| Compound | Space group | Case | Method | Remark | Result | experiment |
|---|---|---|---|---|---|---|
| MnReRh4Al6 | No. 139 | - | DFT (PBEsol) | - | alloy formation enthalpy from the P4/mmm parent compounds MnRh2Al3 and ReRh2Al3 -15.72 meV atom⁻¹; polycrystalline Poisson's ratio ν (Hill average) 0.274; longitudinal wave speed c_L in a polycrystal 6.337 km s⁻¹; shear sound speed (polycrystalline) 3.535 km s⁻¹; elastic Debye temperature θ_D 495.1 K | - |
| InGa3P4 | Amm2 | - | r2SCAN meta-GGA | - | average volume per atom 22.8 Å^3/atom | - |
| Nb3W2 | No. 166 | - | PET-OMAD-S (machine-learned potential) | - | average volume per atom 16.8 Å^3/atom | - |
| L10 FeCo | No. 123 | - | r2SCAN meta-GGA | - | net magnetization 2.41 μB/atom | FeCo (CsCl type (B2), Pm-3m): saturation moment per atom 2.35 μB (atomically ordered) |
| ZrSn3S8 | R-3m | - | HSE06+D3(BJ) | - | calculated electronic band gap 1.22 eV | - |
| MgZnHgO3 | No. 10 | - | HSE06 hybrid DFT | - | calculated electronic band gap 2.23 eV | - |
| Mg2CdHgZnS5 | No. 8 | - | PET-OMat-S (machine-learned potential) | - | bulk modulus B 55 GPa | - |
| Mg2GeO4 | No. 227 | uniaxial [001] strain of +1.5% | rigid-ion Morse (force field) | - | E_strain 1.232 meV atom⁻¹; uniaxial stress σ (positive in tension) 2.532 GPa | - |
| Sc2RhPt | No. 123 | - | DFT (PBEsol) | without LO-TO splitting | highest Γ-point phonon frequency 311 cm⁻¹ | - |
| LiPbN | No. 186 | - | HSE06 hybrid DFT | - | calculated smallest valence-to-conduction band gap at the same k-point 1.790 eV | - |
| Sr4Br3Cl5 | Pm | +5.4% shear strain between [100] and [010] | r2SCAN+D3(BJ) | - | average high-frequency dielectric constant 2.761; directionally averaged long-wavelength refractive index 1.662 | - |
| Cd5Hg3S8 | No. 156 | biaxial ε_∥ = -3%, (0001) plane | DFT (PBEsol) | without LO-TO splitting | highest Γ-point phonon frequency 308 cm⁻¹ | - |